| crystal | space group | theory | remark | result |
|---|---|---|---|---|
| Fr2Tl2I3Br | Pm | PBEsol | - | a 8.815 angstrom; b 5.088 angstrom; unit cell dimension c 8.905 angstrom; ρ_calc 5.793 g/cc; mean nearest-neighbour distance 3.489 angstrom; conventional unit cell angle β 109.2 degrees |
| ZnSbI | Cmcm | rVV10 | without LO-TO splitting | highest-frequency Γ mode without LO–TO splitting 210 cm-1 |